DFT results

Q: What does PET-MAD-S 1.6 (machine-learned potential) give for Ge1 S1 Sc6 Te4 (space group C2/m)?
A: The enthalpy of formation is -1.4 eV atom⁻¹.

Q: What does r2SCAN give for Sc<sub>2</sub>YAlO<sub>6</sub> (scandium yttrium aluminum oxide) (space group R-3)?
A: The enthalpy of formation is -3.6 eV atom⁻¹.

Task: estimate the PBEsol result for the Co-Ni-Pt compound Co<sub>3</sub>Ni<sub>4</sub>Pt (space group P2/m).
Answer: enthalpy of formation 0.0 eV atom⁻¹

Task: estimate the mBEEF result for ordered Hf<sub>0.5</sub>Ti<sub>2.5</sub>Si<sub>2</sub> (space group P4/m).
Answer: enthalpy of formation -0.7 eV atom⁻¹

Task: estimate the PET-MAD-S 1.6 (machine-learned potential) result for Hf5Pb (space group Cmmm).
Answer: enthalpy of formation -0.1 eV atom⁻¹

Q: What does PET-OMat-S (machine-learned potential) give for the Ba-Au-Sn compound BaAuSn (space group P6<sub>3</sub>/mmc)?
A: The enthalpy of formation is -0.7 eV atom⁻¹.

Task: estimate the HSE06 result for Ni3 O8 Sb1 Zn2 (space group R-3m) (remark: not the ground state).
Answer: enthalpy of formation -1.4 eV atom⁻¹

Task: estimate the LDA result for PbIn<sub>2</sub>O<sub>4</sub> (lead indium oxide) (space group R-3m) (remark: doubtful: it includes the strain energy of another functional's geometry).
Answer: enthalpy of formation -1.6 eV atom⁻¹

Q: What does BEEF-vdW give for P1 Sc4 Se3 (space group I4/mmm)?
A: The enthalpy of formation is -1.6 eV atom⁻¹.

Task: estimate the PBEsol result for AcRuCoO<sub>6</sub> (actinium ruthenium cobalt oxide) (space group P-31c).
Answer: enthalpy of formation -1.8 eV atom⁻¹

Task: estimate the LDA result for ordered Pb<sub>2</sub>CdSe<sub>2.5</sub>Te<sub>0.5</sub> (space group P-3m1).
Answer: enthalpy of formation -0.5 eV atom⁻¹

Q: What does AM05 give for Ba<sub>2</sub>CoAgN<sub>2</sub> (barium cobalt silver nitride) (space group Pmmm) (remark: doubtful: it includes the strain energy of another functional's geometry)?
A: The enthalpy of formation is -0.4 eV atom⁻¹.